DFT results

crystal & case & theory & remark & on-site force constant along the stiffest axis (all other atoms fixed) [eV/Å²] & intermediate principal value of the onsite force-constant tensor Φii (all other atoms clamped) [eV/Å²] & smallest eigenvalue of the on-site force-constant matrix with all other atoms held fixed [eV/Å²] \\
\hline
cubic Y2O3 & Al_Y-Zr_Y associate, charge +1, C1 symmetry, atom: the defect's Al, with 4 O as neighbours & r2SCAN & the structure may be metastable in r2SCAN & 23.2 & 19.8 & 13.2 \\
diamond-cubic Ge & N_Ge-F_i associate, at the measured lattice, charge 0, C1 but nearly Cs symmetry, atom: the defect's N, with 3 Ge as neighbours & r2SCAN & the structure may be metastable in r2SCAN & 16.0 & 14.5 & 5.94 \\
2H-AlN & C_N-Li_Al associate, charge -2, C3v symmetry, atom: the defect's Li, with 3 N and 1 C as neighbours & r2SCAN & - & 6.27 & 6.09 & 4.20 \\
zinc-blende CdTe & P_Te-Va_Cd associate, charge -2, C3v symmetry, atom: the defect's P, with 3 Cd as neighbours & r2SCAN & - & 9.23 & 9.22 & 1.82 \\
zircon-type HfSiO4 & P_Si-Ti_Hf associate, charge +1, C2v symmetry, atom: the defect's P, with 4 O as neighbours & r2SCAN & - & 72.3 & 58.6 & 53.9 \\
hexagonal La2O3 & Al_La-Al_La associate, charge 0, Ci but nearly C2h symmetry, atom: one of the defect's two Al, with 4 O and 1 Al as neighbours & r2SCAN & - & 28.8 & 27.5 & 16.3 \\
hexagonal GaN & Si_Ga-N_i associate, charge +1, Cs symmetry, atom: the defect's Si, with 4 N as neighbours & r2SCAN & - & 38.6 & 32.9 & 25.7 \\